Simulation summary

formula & symmetry & functional & result \\
\hline
Sr2ZnSbP & P21/m & r2SCAN+rVV10 & distance between the nearest zinc and phosphorus atoms 2.25 angstrom; distance between the nearest zinc and antimony atoms 2.66 angstrom; distance between the nearest strontium and phosphorus atoms 2.93 angstrom \\
RbAs2F7 & P1 & r²SCAN & distance between the nearest arsenic and fluorine atoms 1.74 angstrom; distance between the nearest rubidium and fluorine atoms 2.85 angstrom \\